Computed values

- BaRhP (P2<sub>1</sub>3, No. 198), (100) surface plane: DFT-r2SCAN surface energy 1.00 J/m²
- Ba<sub>5</sub>SbI<sub>4</sub> (I4/m, No. 87), (121) surface plane: DFT-r2SCAN surface energy 0.35 J/m²
- MgZn<sub>3</sub>Te<sub>4</sub> (I-42m, No. 121), (110) surface plane: DFT-r2SCAN surface energy 0.33 J/m²
- TlNbTeO<sub>6</sub> (Ima2, No. 46), (100) surface plane: DFT-r2SCAN surface energy 1.00 J/m²
- monoclinic ZnAs<sub>2</sub>, (100) surface plane: DFT-r2SCAN surface energy 0.42 J/m²
- Zr<sub>5</sub>CoSb<sub>3</sub> (P6<sub>3</sub>/mcm, No. 193), (0001) surface plane: DFT-r2SCAN surface energy 1.34 J/m²
- MgCdSn<sub>2</sub>P<sub>4</sub> (I-4, No. 82), (001) surface plane: DFT-r2SCAN (remark: may be polar) surface energy 0.88 J/m²
- RbAu3Sn4 (P4/mmm), (102) surface: DFT-r2SCAN (remark: perhaps lowered by a distortion) surface energy 0.39 J/m²
- tetragonal Zn<sub>2</sub>TiO<sub>4</sub>, (100) surface plane: DFT-r2SCAN surface energy 1.27 J/m²
- CaGa<sub>2</sub>P<sub>2</sub> (P6<sub>3</sub>/mmc, No. 194), (20-21) surface plane: r2SCAN+rVV10 (remark: may be polar) surface energy 1.09 J/m²
- Fe<sub>2</sub>O(SO<sub>4</sub>)<sub>2</sub> (Cmce, No. 64), (001) surface plane: r2SCAN+U surface energy 0.58 J/m²
- LiInGe<sub>2</sub>O<sub>6</sub> (C2/c, No. 15), (110) surface plane: DFT-r2SCAN surface energy 0.89 J/m²
- LiAcBi (P-6m2, No. 187), (11-22) surface plane: r2SCAN+rVV10 surface energy 0.93 J/m²
- Na<sub>3</sub>HgF<sub>7</sub> (P1, No. 1), (011) surface plane: DFT-r2SCAN surface energy 0.13 J/m²
- Sc<sub>2</sub>TiN<sub>3</sub> (I4/mmm, No. 139), (110) surface plane: DFT-r2SCAN surface energy 1.32 J/m²
- NdBiAl<sub>2</sub>O<sub>6</sub> (Imm2, No. 44), (130) surface plane: r2SCAN+rVV10 surface energy 1.55 J/m²
- CuCd<sub>2</sub>InS<sub>4</sub> (I-42m, No. 121), (101) surface plane: DFT-PBEsol surface energy 0.52 J/m²
- Bi4O7 (P-1), (-112) surface: r2SCAN+rVV10 (remark: perhaps lowered by a distortion) surface energy 0.83 J/m²
- Li<sub>2</sub>MgGeTe<sub>4</sub> (I-42m, No. 121), (116) surface plane: DFT-r2SCAN (remark: perhaps lowered by a distortion) surface energy 0.36 J/m²
- Ti<sub>3</sub>N<sub>2</sub> (Immm, No. 71), (011) surface plane: DFT-r2SCAN surface energy 2.39 J/m²
- lacunar spinel AlMo<sub>4</sub>S<sub>8</sub> (F-43m, No. 216), (110) surface plane: DFT-r2SCAN surface energy 0.87 J/m²
- Sr<sub>2</sub>CuMnO<sub>3</sub>S (P4/nmm, No. 129), (102) surface plane: DFT-r2SCAN surface energy 0.79 J/m²
- alpha-CsCl, (110) surface plane: DFT-r2SCAN surface energy 0.19 J/m²
- orthorhombic Ca<sub>2</sub>Si, (001) surface plane: r2SCAN+rVV10 surface energy 0.84 J/m²
- Bi8Te3 (R-3m), (01-18) surface: DFT-r2SCAN surface energy 0.36 J/m²
- CsFe<sub>2</sub>As<sub>2</sub> (I4/mmm, No. 139), (001) surface plane: DFT-r2SCAN (remark: may be polar) surface energy 0.74 J/m²
- ScPdZn (Cmcm), (021) surface: DFT-r2SCAN surface energy 1.46 J/m²
- Tl<sub>5</sub>Nb<sub>2</sub>S<sub>4</sub>Br<sub>9</sub> (Immm, No. 71), (011) surface plane: r2SCAN+rVV10 surface energy 0.25 J/m²
- NbBr4 (C2/m), (31-2) surface: r2SCAN+rVV10 surface energy 0.23 J/m²
- Ag<sub>2</sub>CdSnSe<sub>2</sub>S<sub>2</sub> (C2, No. 5), (11-1) surface plane: DFT-r2SCAN surface energy 0.34 J/m²
- SrNi<sub>3</sub>Ge<sub>2</sub> (P6<sub>3</sub>/mmc, No. 194), (0001) surface plane, nonmagnetic calculation: DFT-r2SCAN surface energy 1.19 J/m²
- BaRu<sub>2</sub>O<sub>6</sub> (P-31m, No. 162), (10-12) surface plane: DFT-r2SCAN surface energy 0.77 J/m²